{"formula": "RbYS2", "sg": "R-3m", "case": "electrons", "xc": "r2SCAN + SOC", "maximum S²σ/τ at 300 K [×10¹⁰ W/(m K² s)]": 12, "maximum S²σ/τ at 600 K [×10¹⁰ W/(m K² s)]": 33, "maximum S²σ/τ at 900 K [×10¹⁰ W/(m K² s)]": 59}
{"formula": "M-yttrium tantalate", "case": "temperature: 300 K", "xc": "r2SCAN", "third- to second-order force ratio F3/F2 in percent at classical thermal displacements": 14, "four-phonon share of heat-carrying phonon scattering in per cent": 5, "percentage of κ_lat carried by phonon coherences": 7}
{"formula": "Au2BaGeTe4", "sg": "I222, No. 23", "case": "electron transport", "xc": "HSE06 + SOC", "maximum S²σ/τ at 300 K [×10¹⁰ W/(m K² s)]": 2.8, "maximum S²σ/τ at 600 K [×10¹⁰ W/(m K² s)]": 5.8, "maximum S²σ/τ at 900 K [×10¹⁰ W/(m K² s)]": 11}
{"formula": "Co2CaBaF8", "sg": "P-1, No. 2", "xc": "r2SCAN+U", "phonon cut-off frequency ν_max [cm-1]": 489, "ωLO,max at Γ [cm-1]": 488, "centroid of the phonon DOS [cm-1]": 237, "Debye temperature from the mean phonon frequency [K]": 456, "max. phononic bandgap width [cm-1]": 0, "energy of zero-point lattice vibrations [meV atom⁻¹]": 44.2}
{"formula": "CdZnGe2P4", "sg": "I-4", "xc": "r2SCAN", "electronic contribution to the dielectric constant": 10.8, "ε_ionic": 2.01, "optical index n": 3.29, "birefringence": 0.044, "electronic zero-frequency reflectivity R(0)": 0.285, "electronic contribution to the polarizability [Å³ per formula unit]": 30.9}
{"formula": "Li2CaGeO4", "sg": "I-42m", "case": "at 300 K", "xc": "r2SCAN", "third- to second-order force ratio F3/F2 in percent at classical thermal displacements": 16, "four-phonon share of heat-carrying phonon scattering in per cent": 13, "percentage of κ_lat carried by phonon coherences": 5}
{"formula": "WScO4", "sg": "Cmmm, No. 65", "xc": "r2SCAN+U", "magnitude of the W spin magnetic moment with spin-orbit coupling [Bohr magnetons]": 0.44}
{"formula": "Ba2TiOF6", "sg": "Cc", "xc": "r2SCAN", "remark": "without LO-TO splitting", "top zone-centre optical mode [cm-1]": 910}
{"formula": "Y3LuO6", "sg": "C2, No. 5", "xc": "r2SCAN", "remark": "signs depend on the cell's orientation", "piezoelectric strain tensor component d14 [pC/N]": 0.1, "piezoelectric strain tensor component d16 [pC/N]": 0.3, "piezoelectric strain tensor component d21 [pC/N]": 0.0, "piezoelectric strain tensor component d22 [pC/N]": 0.0, "piezoelectric strain tensor component d23 [pC/N]": 0.2, "piezoelectric strain tensor component d25 [pC/N]": 0.0}
{"formula": "NaH6TeO6F", "sg": "R3, No. 146", "xc": "r2SCAN+rVV10", "mean Na on-site force constant [N/m]": 55, "mean H on-site force constant [N/m]": 213, "mean Te on-site force constant [N/m]": 839, "mean O on-site force constant [N/m]": 389, "mean F on-site force constant [N/m]": 90}
{"formula": "Ce3Ni13B2", "sg": "P6/mmm", "xc": "r2SCAN", "pressure dependence ∂νi/∂P of the highest-frequency vibration [cm-1/GPa]": 5.2, "Grüneisen parameter of the highest-frequency mode": 1.33, "bulk modulus of elasticity [GPa]": 158}
{"formula": "ordered Cd0.8Zn0.2Se", "sg": "R3m, No. 160", "xc": "r2SCAN+rVV10", "V/N [Å^3/atom]": 27.2}